Simulation summary

r²SCAN gives the Cu-Ba pair (Cu_i–Ba_Hf) in monoclinic HfO2 (P2_1/c) (q = -3) (remark: such values missed their lab check) an O 1s binding energy shift relative to defect-free bulk in the initial-state approximation (single atom 1.8 Å from the defect centre) of -0.81 eV, an O 1s binding energy shift relative to defect-free bulk in the initial-state approximation (single atom 2.1 Å from the defect centre) of -0.87 eV, an initial-state ΔEB(O 1s), defective minus perfect crystal, for a single atom 2.5 Å from the defect centre (lower signed value of 2 site types there) of -1.10 eV, an initial-state O 1s core-level shift (CLS, binding-energy scale) from pristine bulk for one atom in the shell 2.5 Å from the defect center, higher in value of the shell's 2 site classes of 0.25 eV, an O 1s binding energy shift relative to defect-free bulk in the initial-state approximation (single atom 2.6 Å from the defect centre) of -1.00 eV and an O 1s binding energy shift relative to defect-free bulk in the initial-state approximation (single atom 3.2 Å from the defect centre) of -1.27 eV. HSE06 ΔSCF on r²SCAN geometries predicts that an O atom (neighbours In at 2.09 Å (which has 6 O), In at 2.10 Å (5 O), In at 2.22 Å (5 O); 2.62 Å from the defect) at an O vacancy holding one H (charge -1; as H on metal; the missing O was bonded to 3 In and 1 Zn; nearest metals In at 2.0 Å, In at 2.0 Å, Zn at 2.3 Å, In at 2.7 Å and Zn at 3.2 Å) in a-In–Ga–Zn–O with cation ratio In:Ga:Zn = 4:2:3 (remark: not checked against measurements; a learned potential made the glass; it may ionize in a larger cell; metals trap two of the electrons, and in HSE06 such forms are almost never as stable as charge +1; without the cell's charged background, about 0.2 eV higher per unit of positive charge) has an O 1s core-level binding energy shift relative to the O average in the defect-free film of -1.30 eV. GGA-PBEsol gives a single O atom adsorbed on Zn(0001) (remark: the same calculation in r2SCAN+rVV10 missed its lab check on barriers) a lowest hopping diffusion barrier of 0.645 eV. harmonic transition-state theory on r²SCAN+rVV10//rev-vdW-DF2 gives the reaction Ir(cyclo[CH2CH2CHCHCH2CHCHCH])(Cp)* → Ir(Cp)* + cyclo[CH2CH2CHCHCH2CHCHCH]* on Ir(100) (remark: the same calculation in rev-vdW-DF2 missed its lab check on barriers; a much lower path may exist; an earlier saddle may be higher) a log10 of the reverse rate coefficient in s⁻¹ per surface site at 300 °C, for unit coverages of the reacting species of -8.4.